| Crystal | Space group | Functional | Band-edge d-orbital character (lesser of donor at the valence edge and acceptor at the conduction edge) [%] |
|---|---|---|---|
| CoVO3F | P21/m | r2SCAN+U | 74 |